| Compound | Space group | System | Functional | Surface formation energy [J/m^2] |
|---|---|---|---|---|
| SrCaTi2O6 | I-42m | (100) surface, 8.1 Å film | rigid-ion Morse (force field) | 1.56 |